* Sn₃Ge₃Se₂S₂Te₂ in Cm: PBEsol mean bond length at the Se site for 3-fold coordination 2.770 angstrom, mean bond length at the S site for 3-fold coordination 2.687 angstrom
* Hf2Zr2Se3STe4 in Cm: r2SCAN+D3(BJ) mean bond length at the Se site for 3-fold coordination 2.712 angstrom, mean bond length at the S site for 3-fold coordination 2.586 angstrom
* ScCuSeS in Cm: HSE06 mean bond length at the Se site for 3-fold coordination 2.543 angstrom, mean bond length at the S site for 3-fold coordination 2.380 angstrom
* Bi₆Se₂S₄Te₃ in Cm: HSE06+D3 mean bond length at the Se site for 3-fold coordination 2.847 angstrom, mean bond length at the S site for 3-fold coordination 2.737 angstrom
* Bi₆Se₄S₂Te₃ in Cm: HSE06+D3 mean bond length at the Se site for 3-fold coordination 2.850 angstrom, mean bond length at the S site for 3-fold coordination 2.740 angstrom
* BaAg2VSe3S in P1: PBEsol mean bond length at the Se site for 3-fold coordination 2.580 angstrom
* H₆Cd₂SeSBr₆ in P1: rev-vdW-DF2 mean bond length at the Se site for 3-fold coordination 1.536 angstrom
* AlTaSe₂S₂ in P1̄: r2SCAN+D3(BJ) mean bond length at the Se site for 3-fold coordination 2.557 angstrom
* MgAl₂Se₃S in Cm: HSE06 mean bond length at the Se site for 3-fold coordination 2.457 angstrom, mean bond length at the S site for 3-fold coordination 2.337 angstrom
* Ta₂Se₃S₃ in Pm: r2SCAN+D3(BJ) mean bond length at the Se site for 3-fold coordination 2.615 angstrom, mean bond length at the S site for 3-fold coordination 2.530 angstrom
* Zr₄AsSe₅ in C2/m: r2SCAN mean bond length at the Se site for 3-fold coordination 2.724 angstrom
* Nb₄Te₃SeS₄ in Pm: rVV10 mean bond length at the Se site for 3-fold coordination 2.614 angstrom, mean bond length at the Te site for 3-fold coordination 2.830 angstrom